{"formula": "gas-phase reaction IrCl(CO)3 → IrCl(CO)2 + CO", "xc": "PBE0-D3(BJ)", "remark": "not checked against measurements", "298 K enthalpy of reaction [kJ/mol]": 150.9, "entropy change of the reaction at 298 K and 1 bar [J/(mol K)]": 150}
{"formula": "gas-phase reaction Ru(C2H5)Cp(CO) + Si(OH)(CH3)(OSiH3)2 → RuH(OSi(CH3)(OSiH3)2)(C2H5)Cp(CO)", "case": "second reactant: a molecular model of a silanol beside a methyl; surface modeled: a low-k organosilicate", "xc": "ωB97M-V//ωB97X-D3(BJ)", "remark": "not checked against measurements; a species has a lower, rearranged form", "H(products) − H(reactants) at 298 K [kJ/mol]": 22.5, "ΔG of reaction at 100 °C and 1 bar [kJ/mol]": 104.9, "ΔG of reaction at 200 °C and 1 bar [kJ/mol]": 127.4, "ΔG of reaction at 300 °C and 1 bar [kJ/mol]": 149.9, "ΔG of reaction at 400 °C and 1 bar [kJ/mol]": 172.3}
{"formula": "gas-phase ligand-exchange reaction Ta(CH3)3Cl2 + AlH3 → TaH(CH3)3Cl + AlH2Cl", "xc": "r2SCAN-D4//ωB97X-D3(BJ)", "remark": "not checked against measurements", "H(products) − H(reactants) at 298 K [kJ/mol]": 20.5}
{"formula": "the gas-phase reaction PtF2 → PtF + F", "xc": "r2SCAN-D4//PBE0-D3(BJ)", "remark": "not checked against measurements; spin-orbit coupling is treated only roughly; the program warned about an electronic state", "298 K enthalpy of reaction [kJ/mol]": 481.7}
{"formula": "the gas-phase reaction Si(OCH3)3(CH2CH2CH3) + SiH(OSiH3)3 → SiH(OCH3)2(CH2CH2CH3) + Si(OCH3)(OSiH3)3", "case": "second reactant: a molecular model of a hydride; surface modeled: silica", "xc": "PW6B95-D3(BJ)//ωB97X-D3(BJ)", "remark": "not checked against measurements", "H(products) − H(reactants) at 298 K [kJ/mol]": 4.5}
{"formula": "gas-phase reaction Si(CH3)2(N(CH3)2)2 + cyclo[CH2SiH2CH2SiH2] → Si(CH3)2(N(CH3)2)(CH2SiH2CH2SiH2N(CH3)2)", "case": "second reactant: a molecular model of a carbosilane ring of two Si; surface modeled: a low-k organosilicate", "xc": "PW6B95-D3(BJ)//ωB97X-D3(BJ)", "remark": "not checked against measurements", "H(products) − H(reactants) at 298 K [kJ/mol]": -79.5}
{"formula": "gas-phase addition reaction of WO2Cl2 with HCHO giving W(HCOO)(OH)Cl2", "xc": "CCSD(T)//ωB97X-D3(BJ)", "remark": "not checked against measurements; strong spin-orbit coupling is left out", "H(products) − H(reactants) at 298 K [kJ/mol]": 77.2}
{"formula": "gas-phase ligand-exchange reaction WO2Cl2 + Al(CH3)3 → WO2(CH3)Cl + Al(CH3)2Cl", "xc": "ωB97M-V//ωB97X-D3(BJ)", "remark": "not checked against measurements", "H(products) − H(reactants) at 298 K [kJ/mol]": -57.6, "ΔG of reaction at 100 °C and 1 bar [kJ/mol]": -61.8, "ΔG of reaction at 200 °C and 1 bar [kJ/mol]": -63.3, "ΔG of reaction at 300 °C and 1 bar [kJ/mol]": -64.9, "ΔG of reaction at 400 °C and 1 bar [kJ/mol]": -66.5}
{"formula": "the gas-phase reaction HfI4 + H2S → HfI3(SH) + HI", "xc": "r2SCAN-D4//PBE0-D3(BJ)", "remark": "not checked against measurements", "molar enthalpy of reaction, Δ_rH_m, at 298 K [kJ/mol]": 47.8}
{"formula": "the gas-phase insertion MoCl4 + SiH2 → Mo(SiH2Cl)Cl3", "xc": "ωB97M-V//ωB97X-D3(BJ)", "remark": "this method missed its lab check on transition metals' reaction enthalpies", "H(products) − H(reactants) at 298 K [kJ/mol]": -238.5, "ΔG of reaction at 100 °C and 1 bar [kJ/mol]": -185.2, "ΔG of reaction at 200 °C and 1 bar [kJ/mol]": -170.2, "ΔG of reaction at 300 °C and 1 bar [kJ/mol]": -155.2, "ΔG of reaction at 400 °C and 1 bar [kJ/mol]": -140.2}
{"formula": "the gas-phase reaction PMe3 + H2O → PMe2(OH) + CH4", "xc": "PBE0-D3(BJ)", "remark": "not checked against measurements", "molar enthalpy of reaction, Δ_rH_m, at 298 K [kJ/mol]": -34.9, "ΔrS(298 K, 1 bar) [J/(mol K)]": 2}
{"formula": "gas-phase reaction Rh(C5Me5)(cod) + H2 → RhH(cod) + C5Me5H", "case": "cod: 1,5-cyclooctadiene", "xc": "PBE0-D3(BJ)", "remark": "not checked against measurements", "molar enthalpy of reaction, Δ_rH_m, at 298 K [kJ/mol]": 213.8, "ΔrS(298 K, 1 bar) [J/(mol K)]": 82}
{"formula": "gas-phase reaction ZnCl2 + HF → ZnFCl + HCl", "xc": "CCSD(T)//PBE0-D3(BJ)", "remark": "not checked against measurements", "molar enthalpy of reaction, Δ_rH_m, at 298 K [kJ/mol]": 59.9}
{"formula": "gas-phase reaction AlH3(NMe3) + NH3 → AlH2(NH2)(NMe3) + H2", "xc": "ωB97M-V//PBE0-D3(BJ)", "remark": "not checked against measurements", "molar enthalpy of reaction, Δ_rH_m, at 298 K [kJ/mol]": -66.4, "ΔG_rxn at 298 K and 1 bar [kJ/mol]": -60, "ΔG_rxn at 500 K and 1 bar [kJ/mol]": -56, "ΔG_rxn at 700 K and 1 bar [kJ/mol]": -54}
{"formula": "the gas-phase ligand exchange MoCl4 + SiH(CH3)3 → MoHCl3 + SiCl(CH3)3", "xc": "ωB97M-V//ωB97X-D3(BJ)", "remark": "not checked against measurements", "H(products) − H(reactants) at 298 K [kJ/mol]": -17.8, "ΔG of reaction at 100 °C and 1 bar [kJ/mol]": -22.5, "ΔG of reaction at 200 °C and 1 bar [kJ/mol]": -24.3, "ΔG of reaction at 300 °C and 1 bar [kJ/mol]": -26.2, "ΔG of reaction at 400 °C and 1 bar [kJ/mol]": -28.3}
{"formula": "gas-phase reaction Si(OMe)3(StBu) → Si(OMe)3(SH) + Me2C=CH2", "xc": "CCSD(T)//PBE0-D3(BJ)", "remark": "not checked against measurements", "molar enthalpy of reaction, Δ_rH_m, at 298 K [kJ/mol]": 75.5}